We ran GGA-PBEsol on NdMg2Pt3In3 (Amm2, no. 38) and found that its Hubbard-I promotion energy of an f electron into empty conduction states is 4.7 eV.
When KYbLuF6 (P-6, no. 174) is calculated with GGA-PBEsol, the Hubbard-I promotion energy of an f electron into empty conduction states is 3.5 eV.
We ran GGA-PBEsol on Ba3Tm2S6 (R-3c, no. 167) and found that its Hubbard-I promotion energy of an f electron into empty conduction states is 5.6 eV.
When Ba2Ce2Th3O11 (R-3m, no. 166) is calculated with GGA-PBEsol, the Hubbard-I promotion energy of an f electron into empty conduction states is 3.0 eV.
We ran GGA-PBEsol on SmAg2Ge2 (I4/mmm, no. 139) and found that its Hubbard-I promotion energy of an f electron into empty conduction states is 6.1 eV.
We ran GGA-PBEsol on KNaEuTaO5 (P4/nmm, no. 129) and found that its Hubbard-I promotion energy of an f electron into empty conduction states is 8.4 eV.
When Eu3Mg (Immm, no. 71) is calculated with GGA-PBEsol, the Hubbard-I promotion energy of an f electron into empty conduction states is 0.9 eV.
We ran GGA-PBEsol on ytterbium orthoarsenate (Cmcm, no. 63) and found that its Hubbard-I promotion energy of an f electron into empty conduction states is 7.9 eV.
When ytterbium oxide chloride (P4/nmm, no. 129) is calculated with GGA-PBEsol, the Hubbard-I promotion energy of an f electron into empty conduction states is 8.1 eV.
When Tm2S3 (R-3) is calculated with GGA-PBEsol, the Hubbard-I promotion energy of an f electron into empty conduction states is 5.9 eV.
When EuOS (Cmce) is calculated with GGA-PBEsol, the Hubbard-I promotion energy of an f electron into empty conduction states is 8.2 eV.
When Ce3Pt2Sn3 (Cmcm, no. 63) is calculated with GGA-PBEsol, the Hubbard-I promotion energy of an f electron into empty conduction states is 1.8 eV.
We ran GGA-PBEsol on LiEu3N2 (R-3m, no. 166) and found that its Hubbard-I promotion energy of an f electron into empty conduction states is 6.5 eV.
When Eu2O2Te (I4/mmm) is calculated with GGA-PBEsol, the Hubbard-I promotion energy of an f electron into empty conduction states is 8.1 eV.
When Eu2RhPd (Amm2, no. 38) is calculated with GGA-PBEsol, the Hubbard-I promotion energy of an f electron into empty conduction states is 6.5 eV.
We ran GGA-PBEsol on EuBiThO5 (P4/nmm, no. 129) and found that its Hubbard-I promotion energy of an f electron into empty conduction states is 7.9 eV.
We ran GGA-PBEsol on Sm2Bi (P-62m, no. 189) and found that its Hubbard-I promotion energy of an f electron into empty conduction states is 5.4 eV.
We ran GGA-PBEsol on ytterbium oxide selenide (P-3m1, no. 164) and found that its Hubbard-I promotion energy of an f electron into empty conduction states is 7.4 eV.
We ran GGA-PBEsol on U4CN3 (Pm-3m) and found that its Hubbard-I promotion energy of an f electron into empty conduction states is 3.2 eV.
When Ba2EuAsO6 (Fm-3m, no. 225) is calculated with GGA-PBEsol, the Hubbard-I promotion energy of an f electron into empty conduction states is 8.1 eV.
When EuMoO4Cl (P-1, no. 2) is calculated with GGA-PBEsol, the Hubbard-I promotion energy of an f electron into empty conduction states is 8.2 eV.
When Eu(OH)2Br (P21/m, no. 11) is calculated with GGA-PBEsol, the Hubbard-I promotion energy of an f electron into empty conduction states is 8.7 eV.
When Eu2CH2 (P-3m1) is calculated with GGA-PBEsol, the Hubbard-I promotion energy of an f electron into empty conduction states is 6.0 eV.
We ran GGA-PBEsol on SmBi2 (Cmcm, no. 63) and found that its Hubbard-I promotion energy of an f electron into empty conduction states is 6.2 eV.
We ran GGA-PBEsol on EuBeSbO5 (C2/c, no. 15) and found that its Hubbard-I promotion energy of an f electron into empty conduction states is 8.7 eV.
We ran GGA-PBEsol on PbFCl-type praseodymium oxide chloride and found that its Hubbard-I promotion energy of an f electron into empty conduction states is 5.6 eV.
When LaEu2Pd4As4 (Pmmm, no. 47) is calculated with GGA-PBEsol, the Hubbard-I promotion energy of an f electron into empty conduction states is 0.6 eV.
When NaEuO2 (I41/amd, no. 141) is calculated with GGA-PBEsol, the Hubbard-I promotion energy of an f electron into empty conduction states is 7.7 eV.
When YbGa2 (P63/mmc, no. 194) is calculated with GGA-PBEsol, the Hubbard-I promotion energy of an f electron into empty conduction states is 0.3 eV.
We ran GGA-PBEsol on Ba2EuBiO6 (R-3, no. 148) and found that its Hubbard-I promotion energy of an f electron into empty conduction states is 6.4 eV.